Calculated properties

SCAN+rVV10 run on InAlAsSb (Pmn21), (110) surface, 15.0 Å film finished: E_vac − E_CBM = 4.01 eV
hybrid DFT (HSE06) run on Sn3Te4 (R-3m), Bi substituting for Sn (site 2 of 2), 1 in 12 (remark: doubtful: it includes the strain energy of another functional's geometry) finished: substitution energy E_sub = 0.01 eV
DFT (PBEsol) run on TaCuLi2Te4 (P-42m, no. 111) finished: theoretical bandgap energy = 1.32 eV
DFT (PBEsol) run on MnW2B2 (P4/mbm, no. 127), neutral boron self-interstitial (B(i)), 30 atoms/cell (remark: not the ground state; doubtful: the cells may be in different spin or electronic states, so their differences needn't come from the stated change) finished: D(E) averaged from about 0.4 eV below to about 0.4 eV above EF = 0.525 states/eV per atom, electron spin polarization in an energy window around EF = 5.30 %, total magnetization of the cell = 5.857 μ_B
hybrid DFT (HSE06) run on Sr2Pd4CuSn3 (P-4m2), In substituting for Pd (site 1 of 3), 1 in 16 finished: substitution energy E_sub = 1.06 eV
HSE03 run on Sc5Sb4S (I4/mmm), (100) surface, 8.1 Å film finished: theoretical bandgap energy = 0.00 eV
hybrid DFT (HSE06) run on Cu2Nb(101) (I4/mmm, no. 139), t_film = 10.5 Å finished: theoretical bandgap energy = 0.00 eV
Stillinger-Weber (force field) run on ordered Cd0.6Zn0.4Se0.4Te0.6 (R3m, no. 160) finished: volume = 29.2 Å³/atom
MACE-MPA-0 (machine-learned potential) run on CoBaF6 (R-3m, no. 166) (remark: without LO-TO splitting) finished: ω_max(Γ) = 482 cm⁻¹
BEEF-vdW run on Ni4Pt7(100) (P-1, no. 2), t_film = 9.1 Å finished: magnetic moment = 0.49 Bohr magnetons per atom
DFT (LDA) run on RhZn8 (I4/mmm), (100) surface, 8.2 Å film finished: electron work function = 4.21 eV
hybrid DFT (HSE06) run on SnCd2S2Se (P3m1, no. 156), neutral selenium-on-sulfur antisite defect (SeS) (next to 6 Cd), 24-atom host supercell, chemical potentials taken from the elemental phases (remark: doubtful: it includes the strain energy of another functional's geometry) finished: formation energy = -0.02 eV
vdW-DF-cx run on Cu3Nb2O8 (P-1), Ir substituting for Cu (site 1 of 2), 1 in 6 (remark: not the ground state; doubtful: the moment doesn't fit the electron count, so bands are partly filled on this k-mesh) finished: total magnetization of the cell = 2.905 μ_B, highest spin magnetic moment among all atomic sites = 0.388 μ_B
hybrid DFT (HSE06) run on InGaAl3P5 (Imm2), (100) surface, 5.9 Å film finished: theoretical bandgap energy = 1.05 eV
PET-OMat-S (machine-learned potential) run on Ni3Sb(100) (I4/mmm, no. 139), t_film = 5.5 Å finished: γ_surf = 1.61 J m-2
hybrid DFT (HSE06) run on SrMg2InSn (I4mm), (100) surface, 7.0 Å film finished: D(E) averaged from about 0.2 eV below to about 0.2 eV above EF = 0.376 states/eV per atom